Simulation summary

Within PET-OMat-S (machine-learned potential), Ga4Al2PBi4Sb (P1, #1) is found to have a volume of 31 Å³/atom.
The H(i)^{0} defect in TiNbMo6 (Amm2, #38) (32-atom cell, from the pure elements) was studied in r2SCAN+SOC (remark: doubtful: it includes the strain energy of another functional's geometry), where its defect formation energy equals 0.1 eV.